* ε-Fe2N-type W2C, substitutional B impurity at the C site (BC) (site 2 of 2), site fraction 1/9: GGA-PBE mean density of states in a window of roughly ±0.4 eV centred on E_F 0.536 states/eV per atom
* 3R-MoSe2, 2D sheet, 2 monolayers: PBE+D3(BJ) electron effective mass 0.69 m_e
* In3Ga2P3As2 (Cm, No. 8): DFT-LDA (remark: doubtful: the result may owe much to the strain of another method's geometry) computed energy of the lowest unoccupied state relative to the highest occupied state 0.000 eV
* MgCN2 (R-3m, No. 166), neutral Mg vacancy (VMg), 32-atom host supercell: DFT-LDA (remark: doubtful: the moment doesn't fit the electron count, so bands are partly filled on this k-mesh) total spin moment per cell 1.462 μ_B, largest atomic spin magnetic moment 0.137 μ_B